At the RPBE//rev-vdW-DF2 level, breakdown of Ir(CH₂CHCH₂)(CO)₃* into Ir(CO)₃* and CH₂CHCH₂* on an Ir(111) surface carrying a preadsorbed O layer of 7.4 atoms per nm² (surface cell area 1.61 nm²) (remark: a ligand is bound by another atom than usual; an adsorbed state may be short-lived; the barrier may be far too high, as the path may not begin at the reactant's lowest pose; a lower path, on which other bonds change too, may exist) shows a forward barrier Ea,fwd, referenced to the adsorbed reactant of 2.10 eV.

According to rev-vdW-DF2, the surface reaction BF₃_ads → BF₂_ads + F_ads on single-crystal Rh(100) (remark: this method missed its lab check) has a forward barrier Ea,fwd, referenced to the adsorbed reactant of 0.74 eV and a transition-state level on the energy profile, with the gas-phase reactant as zero of 0.54 eV.

According to optB88-vdW//rev-vdW-DF2, *(CH₃)₂NNH₂ → *CH₃N(CH₂)NH₂ + *H on NH*-precovered Ru(0001), 9.8 NH* nm⁻² (surface cell area 1.02 nm²) (remark: the same calculation in rev-vdW-DF2 missed its lab check on clean surfaces' barriers; the layer rearranges into a higher form than its reference, and a lower one may exist) has a forward barrier Ea,fwd, referenced to the adsorbed reactant of 1.16 eV and a transition-state level on the energy profile, with the gas-phase reactant as zero of 0.41 eV.

According to optB88-vdW//rev-vdW-DF2, the reaction Mo(PhEt)2* → Mo(PhEt)* + PhEt* on Mo(110) precovered with 4.6 H per nm² (1.75 nm² cell, PhEt: ethylbenzene) (remark: the same calculation in rev-vdW-DF2 missed its lab check on clean surfaces' barriers; the path may rise further; only an estimate, as no saddle converged) has a forward barrier Ea,fwd, referenced to the adsorbed reactant of 1.26 eV.